DFT results

Q: What does rev-vdW-DF2//r²SCAN+rVV10 give for the reaction CH3* + H* → CH4(g) (recombinative desorption) at two bonded surface atoms (Ga-CH3 and Bi-H) on otherwise clean GaAs(110) (1.35 nm² cell) (remark: not checked against measurements)?
A: The overall reaction energy, products separated is -0.90 eV, the reaction energy to the adsorbed products, before desorption is -1.03 eV and the energy required to desorb the gaseous product is 0.13 eV.

Q: What does RPBE on r²SCAN geometries give for one impact of a neutral 25 eV Ar atom on fluorinated monoclinic HfO2(-111), with 18.3 F per nm² (incident at 30° from the normal, on a line that passes 1.72 Å from F 1.0 Å above the top and 1.09 Å from Hf 0.5 Å below the top, slab at 0 K) (remark: not checked against measurements; one trajectory, not a mean)?
A: The net energy change of the relaxed slab plus any departed species at rest, relative to the pristine slab and the free projectile is 1.26 eV.

Q: What does rev-vdW-DF2 give for an ordered monolayer of the carboxylic acid C9H18O2 (R-COOH → RCOO* + H*, R = octyl, H* on a surface anion) on bare rutile GeO2(110) (2.8 molecules per nm², 1 per cell) (remark: this kind of calculation missed its lab check; sensitive to the slab's thickness)?
A: The SAM thickness (uncoated surface's top atom to molecules' top atom, H atoms excluded) is 7.0 Å.

Task: estimate the optB88-vdW//rev-vdW-DF2 result for the dissociation of adsorbed Si3H8 into adsorbed SiH3SiHSiH3 and H on the F-covered, Si-terminated Mo3Si(110) surface (14.8 F nm⁻²) (lateral cell area: 1.35 nm²) (remark: the same calculation in rev-vdW-DF2 missed its lab check on clean surfaces' barriers; the surface itself rearranges; counts from the reactant's rearranged layer; may include a further rebuilding of the surface; it binds differently on the clean surface).
Answer: ΔΔE_TS (covered − clean, each vs. gas phase) 2.21 eV

Task: estimate the PBEsol with a finer k-mesh on r²SCAN+rVV10 geometries result for a ferroelectric Pca2_1 Hf0.5Zr0.5O2(001) film sandwiched between Ta-terminated TaN(111) electrodes under short-circuit conditions (film: 8 cation layers of ordered alloy, electrodes: rock-salt TaN strained to film, model: abrupt and single-domain, P reference: cubic fluorite, top interface: 1/2 F added per outermost cation, P direction: toward top) (remark: not checked against measurements; an electrode reconstructed; an electrode reconstructed in the reference capacitor; includes any change in the interface's reconstruction).
Answer: energy change from the stoichiometric interface (relative to F2 at 0 K, uncorrected) -3.94 eV per F added

Task: estimate the DFT-PBEsol result for the band of the rock of SiH2 bonded to Cl and O (mixed with the antisymmetric Al-O stretch of O bonded to two Al and Si; one mode per cell) at the reacting site after the step O-H* + SiH2Cl2 → O-SiH2Cl* + HCl on (0001)-oriented α-Al2O3 with a hydroxylated surface (15.3 bridging OH sites/nm²) (A_cell = 1.4 nm²) (remark: such values missed their lab check in r2SCAN+rVV10; the product may have lower forms).
Answer: harmonic frequency ω 652 cm-1

Q: What does rev-vdW-DF2 give for the reaction CH3OH* → CH3O* + H* on Mo(110) precovered with 10.7 O per nm² (1.12 nm² cell) (remark: the layer has a lower arrangement that the search missed)?
A: The oxygen-hydrogen distance in the activated complex (bond being broken) is 1.30 Å, the TS imaginary mode frequency with a frozen slab (absolute value) is 1435 cm-1, the Bader charge on the adsorbate in the transition state (net) is -0.31 e and the zero-point energy correction to the forward activation energy is -0.19 eV.

Task: estimate the r²SCAN+rVV10 result for a freestanding (010)-oriented antipolar Pbca Hf0.5Zr0.5O2 thin film with a thickness of 6 cation layers (orientation given in the axes of a 10.0 × 5.2 × 5.1 Å cell, Hf planes alternating with Zr planes, 5 H2O per surface, in-plane cell area 51 Å²) (remark: not checked against measurements; the bare film is only metastable; some molecules are loosely bound and turn easily; sensitive to the arrangement of H).
Answer: IE shift vs. bare film (from bulk Ev, avg. of both faces) -2.70 eV

Q: What does DD-RSH-CAM give for interstitial Fe in rutile MgF2 in P42/mnm (remark: a lower state may be missing; the guest may have taken a host atom's site; this method missed its lab check on levels)?
A: The ZPL energy for electron capture by the +3 charge state is 7.78 eV, the Franck–Condon shift for electron capture at charge +3 is 2.31 eV, the vertical emission energy for radiative electron capture by the +3 state is 5.47 eV and the PL band width W(300 K) for electron capture by the +3 state is 0.95 eV.

Q: What does DFT-r2SCAN give for amorphous indium gallium zinc oxide (In:Ga:Zn = 5:1:6 in atomic ratio) with interstitial hydrogen (remark: a learned potential made the glass; the activation energy is too high, to judge by measurements)?
A: The sample-to-sample standard deviation of the long-range migration barrier out of the deepest site, charge state +1 is 0.13 eV.

Q: What does DD-PBE0 + transition-state theory with r²SCAN prefactors give for H_i in a-Ga-Zn-O (Ga:Zn = 1:2) (sample average) (remark: a learned potential made the glass; the activation energy is too high, to judge by measurements)?
A: The trap-limited defect diffusivity at 100 °C as log10(D in cm²/s), EF at the CBM, trapping in charge state -1 is -23.8, the trap-limited defect diffusivity at 200 °C as log10(D in cm²/s), EF at the CBM, trapping in charge state -1 is -19.0 and the trap-limited defect diffusivity at 300 °C as log10(D in cm²/s), EF at the CBM, trapping in charge state -1 is -15.9.

Q: What does rev-vdW-DF2 give for the dissociation of adsorbed CH3OH into CH3O* and H* on Rh(211) bearing 1.7 hexafluoroacetylacetonate per nm² (1.78 nm² cell, hfac: hexafluoroacetylacetonate) (remark: this method missed its lab check on clean surfaces' barriers; the layer has a lower arrangement that the search missed; the search may have missed a lower arrangement of the layer; any barrier to entering the layer is left out)?
A: The transition-state energy referenced to the vapour-phase reactant is -0.19 eV.